Computed values

DFT-PBEsol run on MnCuAlSn [No. 99], biaxial ε∥ = +2.4%, (001) plane finished: V/N = 15.0 Å³/atom
revPBE run on SiO2 [No. 141] finished: formation energy from the elements = -2.36 eV atom⁻¹; vs observed: SiO2 (amorphous): formation enthalpy = -903.49 kJ/mol, or -3.1213 eV/atom (298.15 K)